Computed values

formula, case, functional, remark, result
"SiO₂ (amorphous, surface OH: 4.1 nm⁻²)", "band of the antisymmetric Si-O stretch of O bonded to two Si (the lower in wavenumber of 2 such; one mode per cell) at the reacting site after the step O-H* + O-SiCl3* → (O)2SiCl2* + HCl (earlier: SiCl4 binds at O-H and loses Cl as HCl), supercell cross-section 1.5 nm²", r²SCAN+rVV10, "one small patch, and a learned potential made the glass; the product may have lower forms", d_avg of the bonds involved in the stretching mode 1.643 angstrom; longitudinal Cartesian force constant between the bonded atoms 22.8 eV/Å²; weight of the assigned motion in the band 80 %
β-Si₃N₄(0001) with NH₂ and NH coverages of 6.0 and 6.0 nm⁻², "band of the symmetric Si-C stretch of CH3 bonded to Si (mixed with the rock of CH3 bonded to Si; 2 modes per cell) at the reacting site after the step N-H* + SiMe3(NMe2) → N-SiMe2(NMe2)* + CH4, supercell cross-section 1.5 nm²", r²SCAN+rVV10, the product may have lower forms, d_avg of the bonds involved in the stretching mode 1.871 angstrom; longitudinal Cartesian force constant between the bonded atoms 14.4 eV/Å²; weight of the assigned motion in the band 23 %
(111) face of silicon with one hydrogen atom chemisorbed on each outermost atom, "band of the Si-Si stretch of Si bonded to three C and Si (mixed with the motion of the slab's own bonds; one mode per cell) at the reacting site after the step Si-H* + SiMe3(NMe2) → Si-SiMe3* + HNMe2, supercell cross-section 1.2 nm²", r²SCAN+rVV10, the product may have lower forms, d_avg of the bonds involved in the stretching mode 2.386 angstrom; longitudinal Cartesian force constant between the bonded atoms 7.3 eV/Å²
bare m-HfO₂(1̄11), "band of the antisymmetric C-H stretch of CH3 bonded to N (the higher in wavenumber of 2 such; one mode per cell) at the reacting site after the step SiMe3(NMe2) → SiMe3* + NMe2*, supercell cross-section 1.3 nm²", rev-vdW-DF2, the product may have lower forms, d_avg of the bonds involved in the stretching mode 1.103 angstrom
clean Si0.25Ge0.75(001)-2×1, "band of the Si-Si stretch of SiH2 bonded to two Si (mixed with the Si-Si stretch of SiH3 bonded to Si; motion of the slab's own bonds; one mode per cell) at the reacting site after the step Si2H6(g) → Si2H5* + H* (at the two atoms of one dimer (bare Si and bare Si)), 2.5 nm² cell", r²SCAN+rVV10, the product may have lower forms, d_avg of the bonds involved in the stretching mode 2.336 angstrom; longitudinal Cartesian force constant between the bonded atoms 8.9 eV/Å²; weight of the assigned motion in the band 46 %
H/Ge(110) (H-capped everywhere but the reacting site), "band of the Ge-H stretch of GeH bonded to three Ge (one mode per cell) at the reacting site before the step SiH3CH3(g) → SiH2CH3* + H* (at two bonded surface atoms (bare Ge and bare Ge)), supercell cross-section 1.4 nm²", DFT (PBEsol), -, d_avg of the bonds involved in the stretching mode 1.558 angstrom
bare α-Al₂O₃(0001) slab, "band of the symmetric N-C stretch of CH3 bonded to N (mixed with the rock of CH3 bonded to N; one mode per cell) at the reacting site after the step SiMe3(NMe2) → SiMe3* + NMe2*, supercell cross-section 1.4 nm²", r²SCAN+rVV10, the product may have lower forms, d_avg of the bonds involved in the stretching mode 1.445 angstrom; longitudinal Cartesian force constant between the bonded atoms 20.7 eV/Å²; weight of the assigned motion in the band 48 %
AlN(0001) covered by 3/4 ML OH + 1/4 ML H₂O at Al atop sites, "band of the Al-O stretch of OH2 bonded to Al (mixed with the motion of the slab's own bonds; 2 modes per cell), supercell cross-section 1.0 nm²", DFT (PBEsol), the slab has an unscreened polarization field, d_avg of the bonds involved in the stretching mode 1.839 angstrom